Pd3Nb2 in Immm, No. 71 by MACE-MPA-0 (machine-learned potential) (remark: without LO-TO splitting) => top zone-centre optical mode 178 cm^-1
Cd2PbRb2Se4 in C2/m, No. 12, uniaxially strained by +1% along [010] by DFT (PBEsol) (remark: without LO-TO splitting) => top zone-centre optical mode 198 cm^-1
Zn3CaMgTe5 in Imm2, No. 44 by DFT (r2SCAN) (remark: without LO-TO splitting) => top zone-centre optical mode 290 cm^-1
TiRuAl2 in F-43m, at 8 GPa by PET-OMat-S (machine-learned potential) (remark: without LO-TO splitting) => top zone-centre optical mode 387 cm^-1
In2TaNbO8 in P2, +0.75% biaxial strain in the (010) plane by DFT (PBEsol) (remark: without LO-TO splitting) => top zone-centre optical mode 790 cm^-1
In2GeS in R-3m, No. 166 by PET-OMat-S (machine-learned potential) (remark: without LO-TO splitting) => top zone-centre optical mode 162 cm^-1
TiW5N6 in P3m1, No. 156 by PET-OMat-S (machine-learned potential) (remark: without LO-TO splitting) => top zone-centre optical mode 694 cm^-1
ZnAg2Ti in I4/mmm, No. 139 by DFT (PBEsol) (remark: without LO-TO splitting) => top zone-centre optical mode 216 cm^-1
CdLi4N2 in R-3m, No. 166 by PET-OMAD-S (machine-learned potential) (remark: without LO-TO splitting) => top zone-centre optical mode 619 cm^-1
Na2Cu2ZrS4 in C2/m by DFT (r2SCAN) (remark: without LO-TO splitting) => top zone-centre optical mode 334 cm^-1
Zn2BaGeAs in I4mm, No. 107 by hybrid DFT (HSE06) (remark: without LO-TO splitting) => top zone-centre optical mode 188 cm^-1
TiZrHfTe6 in P3m1, No. 156 by r2SCAN+D3(BJ) (remark: without LO-TO splitting) => top zone-centre optical mode 254 cm^-1